First-principles data

According to r2SCAN+rVV10, a top Ga atom (originally bonded to 3 O) carrying 3 Cl and 1 TMEDA (the surface has 3 H on its O atoms; TMEDA = tetramethylethylenediamine) on unmodified β-Ga2O3(010) surface (surface area of 1.37 nm² per cell) (remark: a state may be metastable; the surface is metastable, as it has a lower form) has a Bader charge of the Ga atom of 1.75 e, a total Bader charge of the ligands of -1.64 e, an outward displacement of the Ga atom of 2.39 Å, a length of the Ga atom's shortest bond to the surface of 1.90 Å and a number of the Ga atom's remaining bonds to the surface of 1.

At the r2SCAN+rVV10 level, a top Ga atom (originally bonded to 3 N and 3 F) carrying 1 CH3 (the surface has 1 F fewer) on GaN(0001), with three F for every four top Ga atoms (surface area of 1.40 nm² per cell) (remark: the polar slab has an unscreened field) shows a Bader charge of the Ga atom of 1.52 e, a total Bader charge of the ligands of -0.31 e, an outward displacement of the Ga atom of 0.11 Å, a length of the Ga atom's shortest bond to the surface of 2.00 Å and a number of the Ga atom's remaining bonds to the surface of 3.